{"formula": "diamond cubic Si", "sg": "Fd-3m", "case": "Re on Si's site, in its lowest form at each charge", "xc": "HSE06", "relaxation volume in charge state 0 [Å³]": 1.9, "lowest (most negative or least positive) strain derivative of the formation energy among defect orientations, (001) biaxial tension, q = 0 [meV/%]": -23, "max. slope of formation energy vs. (001) biaxial tensile strain across orientational variants of the defect, charge 0 [meV/%]": 2, "lowest slope of formation energy vs. tensile strain among defect orientations, uniaxial stress along [110], charge 0 [meV/%]": -11, "rate of change of the formation energy with uniaxial-stress tensile strain along [110], q = 0, highest value over orientations [meV/%]": 1}
{"formula": "wurtzite AlN", "sg": "P63mc", "case": "O on N's site, in its lowest form at each charge", "xc": "HSE06", "remark": "not checked against measurements", "ΔV_rel (q = +1, E_F = E_V) [Å³]": -0.8, "ΔV_rel (q = +1, E_F = E_C) [Å³]": 6.2, "gradient of formation energy against tensile biaxial strain, (001) plane, charge +1, p-type limit (E_F at VBM) [meV/%]": 111, "∂E_form/∂ε for [100] uniaxial loading with free lateral relaxation, tensile strain positive, charge +1, Fermi energy at the VBM [meV/%]": 39}
{"formula": "zinc-blende GaP", "sg": "F-43m", "case": "P interstitial, in its lowest form at each charge", "xc": "DD-r2SCAN", "remark": "not checked against measurements", "ΔV_rel (q = +1, E_F = E_V) [Å³]": 23.5, "ΔV_rel (q = +1, E_F = E_C) [Å³]": 20.7, "lowest (most negative or least positive) strain derivative of the formation energy among defect orientations, (001) biaxial tension, charge state +1, Fermi level at the valence band maximum [meV/%]": -233, "maximum dE_f/dε over defect orientations for biaxial tensile strain in the (001) plane, q = +1, E_F at the VBM [meV/%]": 9, "lowest slope of formation energy vs. tensile strain among defect orientations, uniaxial stress along [110], charge +1, Fermi level at the valence band maximum [meV/%]": -123, "max. dE_f/dε over orientations (uniaxial stress ∥ [110], tensile ε > 0, q = +1, E_F = E_VBM) [meV/%]": 23}
{"formula": "monoclinic ZnGaInO4", "sg": "P2/m", "case": "Si replacing Ga, with its cations ordered, in its lowest form at each charge", "xc": "r²SCAN", "remark": "not checked against measurements", "ΔV_rel (q = +1, E_F = E_V) [Å³]": -0.7, "ΔV_rel (q = +1, E_F = E_C) [Å³]": 2.4, "gradient of formation energy against tensile biaxial strain, (001) plane, charge +1, p-type limit (E_F at VBM) [meV/%]": 166, "∂E_form/∂ε for [100] uniaxial loading with free lateral relaxation, tensile strain positive, charge +1, Fermi energy at the VBM [meV/%]": 31}